Computed values

compound	space group	system	method	remark	result
beta-Ga2O3	C2/m	C on O's site next to C on O's site, in its lowest form at each charge	DFT-r2SCAN	the supercell may bias an open shell's anisotropy; not checked against measurements	formation energy shift per percent of tensile biaxial (001) strain, q = +1, at EF = EV -56 meV/%; rate of change of formation energy with axial tensile strain, stress applied along [100] only, charge +1, electron chemical potential at the valence band maximum 37 meV/%
baddeleyite-type HfO2	-	(N_O–Al_Hf) defect complex, ground-state configuration in each charge state	DFT-HSE06	the supercell may bias an open shell's anisotropy; not checked against measurements	formation energy shift per percent of tensile biaxial (001) strain, q = +3, at EF = EV -58 meV/%; rate of change of formation energy with axial tensile strain, stress applied along [100] only, charge +3, electron chemical potential at the valence band maximum 15 meV/%
ZnGaInO4	#10	Ir_Ga center, cations ordered, energetically most favourable configuration at each charge	DFT-HSE06	the supercell may bias an open shell's anisotropy; not checked against measurements	formation energy shift per percent of tensile biaxial (001) strain, q = +1, at EF = EV -5 meV/%; rate of change of formation energy with axial tensile strain, stress applied along [100] only, charge +1, electron chemical potential at the valence band maximum 28 meV/%
B1 MgO	-	Tc_Mg center, ground-state configuration in each charge state	DFT-HSE06	the supercell may bias an open shell's anisotropy; not checked against measurements	(dE_f/dε_∥)_min over orientations, (001) biaxial strain, tension positive, q = +1, EF = E_VBM -57 meV/%; upper bound over defect orientations of the formation energy change per unit tensile biaxial strain in the (001) plane, charge +1, Fermi level at VBM -31 meV/%; rate of change of the formation energy with uniaxial-stress tensile strain along [110], q = +1, Fermi energy at the valence band edge, lowest value over orientations -27 meV/%; strain coefficient of the formation energy (tension positive) for uniaxial loading along [110] with free lateral relaxation, most positive over orientations, charge +1, Fermi level at EV -15 meV/%